| compound | case | functional | remark | Ga 2p chemical shift in binding energy, referenced to the average of all Ga sites in the defect-free film [eV] |
|---|---|---|---|---|
| amorphous Ga-Zn-O with Ga:Zn = 1:5 | Ga atom (neighbours O at 1.81, 1.84 and 1.91 Å; H at 1.59 Å; nearest metal Zn at 2.87 Å; 1.59 Å from the defect) at an O vacancy holding two H (charge 0; as two H on metals; the missing O was bonded to 2 Ga and 1 Zn; nearest metals Ga at 1.7 Å, Zn at 1.9 Å, Ga at 2.9 Å, Zn at 3.4 Å and Zn at 3.6 Å) | r2SCAN ΔSCF | not checked against measurements; a learned potential made the glass; includes a lasting rearrangement of the glass | 0.11 |